Simulation summary

crystal  space group  system  theory  result
ScGa  Cmcm  (110) surface, ending in Ga over Sc  r2SCAN  tensile surface stress averaged over directions -0.1 N/m
gillespite-type CaCrO$_{10}$Si$_{4}$  -  -  r²SCAN+U  magnetic moment 0.00 μB/atom